DFT results

CaIn2S4 [#66] / DFT-r2SCAN / magnetic moment 0.00 μB per atom
Sr8Bi3SbTe2 [#5] / r²SCAN+rVV10 / magnetic moment 0.00 μB per atom
CoCu12 [#204] / DFT-PBEsol / density 9.03 g/cm³ / energy above competing phases 151 meV/atom / states at Fermi level 0.48 per eV per atom
Cs2MgS3 [#12] / DFT-HSE06 / calculated band gap 3.01 eV
LaCuO3(210) [#221] / r²SCAN+U+rVV10 / surface energy 1.69 J/m²
corundum-type Mg4Ta2O9(0001) [#165] / DFT-r2SCAN / surface energy 1.23 J/m²
V3O7 [#15] / r²SCAN+rVV10 / volume 9.9 Å³ per atom
cupromolybdite (Cu3Mo2O9), (103) facet / DFT-r2SCAN / surface energy 0.38 J/m²